r2SCAN meta-GGA predicts that monoclinic Zr$_2$IrGa$_3$ [Cm] has a permittivity at 633 nm (ε1) of 2.0 and a permittivity at 633 nm (ε2) of 21.

r2SCAN meta-GGA predicts that tetragonal Mn$_2$GeTe$_2$F$_2$ [P$\bar{4}$m2] has a mean Bader charge (Mn) of 1.36 e, a mean Bader charge (Ge) of 0.41 e, a mean Bader charge (Te) of -0.71 e and a mean Bader charge (F) of -0.86 e.

r2SCAN meta-GGA gives tetragonal CaIrSn [P4/nmm] a computed band gap of 0.00 eV.

r2SCAN+U gives AgNiF3 [R-3] an effective density of valence states at 300 K of 4e+20 per cm³, a distance to the next valence band of its spin of 0.00 eV and a distance to the valence top of the other spin of 0.18 eV.